Simulation summary

[HSE06+D3(BJ)] ZnAl2SnO6 (P-3m1), +0.8% biaxial strain in the (0001) plane: computed smallest direct gap = 0.469 eV
[HSE] Cd2ZnS3 (P63mc): computed smallest direct gap = 2.353 eV
[HSE] BaCa4Te5 (C2/m), -4.5% biaxial strain in the (001) plane, other dimensions held: computed smallest direct gap = 2.540 eV
[revTPSS] ordered Mg0.75Cd0.25O (P-6m2), with the lattice vectors of Mg3ZnO4: computed smallest direct gap = 1.645 eV